With DFT (PBE), we obtain for lithium strontium technetium oxide (LiSr2TcO6) (space group No. 87) an energy of formation of -2.19 eV/atom.
Calculations on potassium niobium chloride (KNbCl6) (space group No. 216) with r²SCAN+rVV10 yield an energy of formation of -1.77 eV/atom.
With r²SCAN+U, we obtain for potassium nickel oxide (KNiO2) (space group No. 12) a net moment of 0.00 μB/atom.
With r²SCAN+U, we obtain for lithium molybdenum oxide (LiMo2O4) (space group No. 2) a largest atomic moment of 1.70 μB, a magnetisation of 0.00 T and a lead of parallel spins over the best other order of -117 meV per magnetic atom.
With r2SCAN meta-GGA, we obtain for lithium nickel cobalt oxide (Li3Ni4CoO8) (space group No. 12) (remark: the magnetic order is undecided) a largest atomic moment of 1.59 μB, a magnetisation of 0.17 T, a size of the spin polarisation at Fermi level of 100 % and a lead of parallel spins over the best other order of -63 meV per magnetic atom.
With r2SCAN meta-GGA, we obtain for sodium molybdenum sulfide (NaMo3S6) (space group No. 182) a computed band gap of 0.00 eV.
With r²SCAN+rVV10, we obtain for Bi1 Ge3 Te5 Tl1 (space group No. 160) a volume of 29.8 Å³/atom.
With r2SCAN meta-GGA, we obtain for K2Ba4W2O11 (space group P1) an energy of formation of -2.71 eV/atom.